Computed values

| compound | space group | system | method | remark | result | lab value |
|---|---|---|---|---|---|---|
| Ru6ScP4 | P-6m2, no. 187 | neutral phosphorus monovacancy (VP) (9-fold site), 33-site supercell | r²SCAN | - | density of states within about 0.4 eV of the Fermi energy 0.617 states/eV per atom | - |
| TaSnTiSe6 | P3m1, no. 156 | phosphorus on the selenium site (PSe) (site 6 of 6), site fraction 1/24 | HISS | - | density of states within about 0.4 eV of the Fermi energy 0.209 states/eV per atom | - |
| CoRuSc2 | P4/mmm, no. 123 | (110) surface plane, film thickness 11.1 Å | HSE | - | calculated band gap 0.00 eV | - |
| Ge2SSe | P3m1, no. 156 | antimony on the sulfur site (SbS) (site 1 of 3), site fraction 1/12 | N12 | doubtful: it includes the strain energy of another functional's geometry | ΔE_sub 0.96 eV | - |
| δ′-dititanium nitride | I41/amd, no. 141 | gold on the titanium site (AuTi), site fraction 1/20 | HSE | - | density of states within about 0.4 eV of the Fermi energy 0.346 states/eV per atom | - |
| Al5Ni3Pt2 | P4/mmm, no. 123 | neutral nickel monovacancy (VNi) (8-fold site), 40-atom supercell, elemental reference states | GGA-PBEsol | - | formation energy E_f 1.09 eV | - |
| VPd3 | P63/mmc | In substituting for Pd, 1 in 18 | HSE | doubtful: the cells may be in different spin or electronic states, so their differences needn't come from the stated change | density of states within about 0.4 eV of the Fermi energy 0.306 states/eV per atom; spin polarisation of the electronic states near the Fermi level 25.40 %; maximum site-projected spin moment 2.050 μB | - |
| Rh2O3(II)-type Fe2O3 | Pbcn | C substituting for O (site 1 of 2), 1 in 24 | HISS | doubtful: the run may have ended in a false, metastable or unconverged electronic or spin state | calculated largest eigenvalue gap in the neighborhood of the Fermi level 2.161 eV; calculated E_gap (HOMO-LUMO) 2.161 eV; net spin magnetic moment per cell 50 μB | undoped Fe2O3 (R-3c): band gap = 2.1 eV (300 K) |
| Sn2MgO3 | Pmmn, no. 59 | neutral magnesium on the tin site (MgSn), 24-site supercell | rVV10 | - | calculated largest eigenvalue gap in the neighborhood of the Fermi level 1.489 eV; calculated E_gap (HOMO-LUMO) 1.489 eV | - |
| Ag3GaBi3S8 | R-3m | neutral Ga-on-Ag antisite, 30-atom cell | GGA-PBEsol | - | density of states within about 0.4 eV of the Fermi energy 0.138 states/eV per atom | - |
| NbAu2 | P6/mmm | Pt substituting for Au, 8.33% Pt | r²SCAN | - | lattice constant a 4.643 angstrom; lattice parameter c 2.747 angstrom; average nearest-neighbor distance at the 11-coordinate dopant site 2.845 angstrom; lattice volume change on a per-atom basis -0.671 % | - |
| YNi3Si3 | I4/mmm | neutral Ni vacancy (5-fold site), 28-atom cell, from the pure elements | r2SCAN-L | doubtful: it includes the strain energy of another functional's geometry | formation energy E_f 2.02 eV | - |
| Ge4S6SeTe | R3m, no. 160 | - | LDA | - | density of states within about 0.4 eV of the Fermi energy 0.312 states/eV per atom | - |
| RhCr | Cmmm, no. 65 | - | GGA-PBEsol | - | frequency of the lowest Γ-point optical mode (negative values denote imaginary frequencies) 113.3 cm-1 | - |
| CuCsF3 | P4/mbm, no. 127 | - | r²SCAN | - | cell volume per atom 16.3 Å³/atom | - |
| TlRbI2 | R-3m, no. 166 | lead on the thallium site (PbTl), site fraction 1/7 | LDA | doubtful: the moment doesn't fit the electron count, so bands are partly filled on this k-mesh | net spin magnetic moment per cell 0.751 μB; maximum site-projected spin moment 0.312 μB | - |
| Fr2AgAuCl6 | I4/mmm | (100) surface, 3.6 Å film | GGA-PBEsol | - | electron affinity χ 4.89 eV | - |
| SnGeSSe | Pmmn, no. 59 | (100) surface plane, film thickness 6.0 Å | PET-OMat-S (machine-learned potential) | - | surface energy γ 0.47 J m⁻² | - |
| Nb2Ta3C5 | Immm, no. 71 | - | optPBE-vdW | doubtful: it includes the strain energy of another functional's geometry | formation energy -0.67 eV atom⁻¹ | - |
| Sc4Mo4B3C3 | P-1 | - | LDA | doubtful: it includes the strain energy of another functional's geometry | E_mix (ref. Sc2Mo2C3 and Sc2Mo2B3, both C2/m) 9.116 meV per atom | - |
| V3SiC | Cmcm, no. 63 | (110) surface plane, film thickness 11.5 Å | LDA | doubtful: it includes the strain energy of another functional's geometry | surface energy γ 3.43 J m⁻² | - |
| HgTeCl | P-1 | - | PBEsol+D3(BJ) | doubtful: it includes the strain energy of another functional's geometry | formation energy -0.39 eV atom⁻¹ | - |
| rubidium hafnium chloride | - | (10-11)-cut slab, ~12 Å thick ({111} of the parent cubic lattice), outermost Rb replaced by K | r²SCAN | doubtful: the cells may differ in a second way, such as a distortion that only some of them made, so their differences needn't come from the stated change | electron affinity χ 2.79 eV | - |
| Co2PtFe2Mn | P2/m, no. 10 | - | r²SCAN | - | calculated band gap 0.00 eV | - |
| Al4CaBaSe4Te4 | C222, no. 21 | - | LDA | - | cell volume per atom 28.5 Å³/atom | - |
| TaNbMoMn | P4mm | (110) surface, 8.8 Å film | GGA-PBEsol | - | workfunction 4.59 eV | - |
| In2Cu2S3Te | C2, no. 5 | mercury on the copper site (HgCu), site fraction 1/8 | HSE | - | calculated largest eigenvalue gap in the neighborhood of the Fermi level 0.817 eV; calculated E_gap (HOMO-LUMO) 0.000 eV | - |
| LiTiRhPb | F-43m | - | LAK | - | lowest photon energy hν with α ≥ 10 μm⁻¹ 1.490 eV; reflectivity at 589 nm 57.88 %; RI at 589 nm 4.795; k at 589 nm 3.457; RI at 193 nm 1.376; k at 193 nm 2.110 | - |
| SnInAg2Te4 | I-42m, no. 121 | - | r²SCAN | - | density of states within about 0.4 eV of the Fermi energy 0.267 states/eV per atom | - |
| Nb5Pd4Au | P4/mmm | (110) surface, 5.9 Å film | r2SCAN+SOC | - | workfunction 4.27 eV | - |
| InSb3Se6 | P21/m, no. 11 | - | r²SCAN | doubtful | hole effective mass mh* harmonically averaged over directions 0.726 m0 | - |
| PtCa2Si | R3m, no. 160 | neutral silicon on the platinum site (SiPt), 28-atom supercell, elemental reference states | r²SCAN | doubtful | formation energy E_f 1.48 eV | - |